First-principles data

| Formula | Symmetry | Case | Functional | Remark | Result |
|---|---|---|---|---|---|
| Ba2Cu2PAs | Amm2 | - | OFR2 | - | calculated VBM–CBM gap 0.0 eV |
| U3Sb4 | I-43d | Ge substituting for Sb, 6.25% Ge | PBEsol | - | net spin magnetisation per cell 23.01 Bohr magnetons; largest on-site spin moment 1.805 Bohr magnetons |
| 14H-lead(II) iodide | - | 2D sheet, 3 layers | HISS | - | EA 3.7 eV |
| Fr2MoOCl5 | I4mm | - | r2SCAN+D3(BJ)-ATM | - | average electron effective mass 2.40 m_0 |
| Ti<sub>3</sub>Sb(1 0 1) slab | No. 140 | 4.6 Å film | HISS | doubtful: it includes the strain energy of another functional's geometry | surface energy γ 1.5 J m-2 |
| La<sub>2</sub>Zn<sub>3</sub>Al<sub>6</sub>(10-10) slab | No. 189 | 13.4 Å film | mBEEF | doubtful: it includes the strain energy of another functional's geometry | surface energy γ 1.3 J m-2 |
| La2BiO2 | I4/mmm | - | PBEsol | - | mean density of states in a window of roughly ±0.4 eV centred on E<sub>F</sub> 0.171 states/eV per atom |
| Ga2Si2O7 | C2/m | (110) surface, 14.5 Å film | HSE06 | - | calculated VBM–CBM gap 5.0 eV |